rMS-RPBEl predicts that Co4Cr [I4/m, tetragonal] (remark: doubtful) has an average DOS within approximately ±0.2 eV of the Fermi level of 0.848 states/eV per atom, a spin polarization near EF of -59.71 % and a maximum spin magnetic moment on a single atom of 1.550 μB.
HSE06+D3(BJ) gives TaHf2Se6 [C2/m, monoclinic] an average DOS within approximately ±0.2 eV of the Fermi level of 0.226 states/eV per atom.
DFT-LDA predicts that Al3Zn3Ti2 [Pmmm, orthorhombic] has an average DOS within approximately ±0.2 eV of the Fermi level of 0.374 states/eV per atom.
LDA (VWN) predicts that SnAuRhSc [I-4m2, tetragonal] has an average DOS within approximately ±0.2 eV of the Fermi level of 0.623 states/eV per atom and an average electron speed at the Fermi level of 3.592 10⁵ m/s.
HSE12s gives Mo2W3Ta2 [R-3m, rhombohedral] an average DOS within approximately ±0.2 eV of the Fermi level of 0.319 states/eV per atom.
HSE06+D3(BJ) gives 1T-NbSe2 (+2.4% strain along the [11-20] axis, no transverse cell relaxation) an average DOS within approximately ±0.2 eV of the Fermi level of 0.454 states/eV per atom, an average electron speed at the Fermi level of 5.961 10⁵ m/s, a strain energy per atom of 5.587 meV atom⁻¹ and a uniaxial stress (tension positive) of 3.621 GPa.
DFT (PBEsol) predicts that Ni7Re [P-6m2, hexagonal] has an average DOS within approximately ±0.2 eV of the Fermi level of 1.435 states/eV per atom.
DFT (PBEsol) predicts that GaTi3C [Pm-3m, cubic] has an average DOS within approximately ±0.2 eV of the Fermi level of 0.606 states/eV per atom, a Voigt–Reuss–Hill shear modulus of 105.5 GPa, a VRH Young's modulus of 260.9 GPa, a C11 of 356.5 GPa, a C12 of 69.98 GPa and a C44 of 85.74 GPa.
r2SCAN meta-GGA gives V3Mn3Ge2 [Pmm2] an average DOS within approximately ±0.2 eV of the Fermi level of 0.739 states/eV per atom.
r2SCAN+rVV10 predicts that VRh2 [I4/mmm] (on the lattice of CrRh2) has an average DOS within approximately ±0.2 eV of the Fermi level of 1.028 states/eV per atom and an average electron speed at the Fermi level of 4.379 10⁵ m/s.
PBEsol+SOC predicts that CuCdO2 [I-42d, tetragonal] has an average DOS within approximately ±0.2 eV of the Fermi level of 0.536 states/eV per atom, a maximum spin magnetic moment on a single atom of 0.538 μB and a magnitude of the largest atomic orbital magnetic moment of 0.078 μB.
DFT (PBEsol) predicts that Ag5V2 [I4/mmm, tetragonal] has an average DOS within approximately ±0.2 eV of the Fermi level of 0.658 states/eV per atom.